First-principles data

Compound & Symmetry & Method & Result \\
\hline
ZrSn4O10 & P-1 & py-sc-fermi, on r²SCAN's energies with HSE06's band edges & Fermi level relative to the VBM at 300 K 1.15 eV; log10 valence-band hole density (cm⁻³, T = 300 K) 0.40; base-10 logarithm of the number of acceptor atoms in solid solution per cubic centimeter 15.9 \\
PbTi2O6 & C2/m & py-sc-fermi, on r²SCAN's energies with HSE06's band edges & Fermi level relative to the VBM at 300 K 1.41 eV; base-10 logarithm of the number of acceptor atoms in solid solution per cubic centimeter 20.0 \\